Within DFT (r2SCAN), an ordered alloy with Be on 1 of 8 Al sites in aluminium nitride (space group P63mc, no. 186) (wurtzite structure, neutral Al7BeN8 cell of symmetry P3m1, in tension along [0001], other stresses relaxed) (remark: the cell distorts with no load, and only one orientation of that was followed) is found to have a magnetic moment (per 16-atom cell, at 0% tensile strain) of 1 μB, a magnetic moment (per 16-atom cell, at 1% tensile strain) of 1 μB, a magnetic moment (per 16-atom cell, at 2.5% tensile strain) of 1 μB, a magnetic moment (per 16-atom cell, at 5% tensile strain) of 1 μB, a magnetic moment (per 16-atom cell, at 7.5% tensile strain) of 1 μB and a magnetic moment (per 16-atom cell, at 10% tensile strain) of 1 μB.